At the GGA-PBEsol level, Ga₂Al₃Sb₂P₃ (No. 8) shows a volume per atom of 23.4 Å³/atom.

According to PET-OMat-S (machine-learned potential), the (110) surface of MoGaO3 (C2/c) (13.4 Å film) (remark: not the ground state) has an E_surf of 1.12 J/m2.

According to HSE, MgCu₂SnTe₄ (No. 111) has a bulk modulus K of 45 GPa.

At the DFT-LDA level, Sb substituting for Te (Sb_Te) in Mg₂TeCl₂ (No. 166) (1 in every 7 substituted) (remark: doubtful: it includes the strain energy of another functional's geometry) shows a substitution energy E_sub of 1.62 eV.

According to GGA-PBEsol, Ti4N3 (I4/mmm) has a D(E) averaged from about 0.2 eV below to about 0.2 eV above EF of 0.531 states/eV per atom.

According to PBEsol+D3(BJ), CsAuTe (001) (No. 51) (14.5-Å-thick slab) has a calculated Eg of 1.24 eV.

At the GGA-PBEsol level, the (100) surface of YCo2Si2 (I4/mmm) (9.6 Å film) shows a workfunction of 4.28 eV.

At the r²SCAN level, C14 Be₂W (No. 194) shows an a-axis lattice constant of 4.440 Å and a cell length c of 7.305 Å. Measurements on Be2W (P63/mmc) find a = 4.446, c = 7.289 Å (MgZn2 type (C14), X-ray diffraction).